compound & system & theory & result & experimental value \\
\hline
HfZrS$_{2}$Se$_{2}$ & 2D sheet, -1% in-plane biaxial strain & DFT-PBEsol & mean nearest-neighbour distance 2.564 Å; vertical distance between the top and bottom atoms 3.248 Å; minimum distance from Zr to its nearest neighbors 2.528 Å; distance from Zr to its farthest first-shell neighbor 2.677 Å & - \\
antiferrodistortive strontium titanate & - & SevenNet-0 (machine-learned potential) & ΔH$_{f}$ -3.18 eV atom⁻¹ & SrTiO3 (cubic, Pm-3m): formation enthalpy = -1684 kJ/mol \\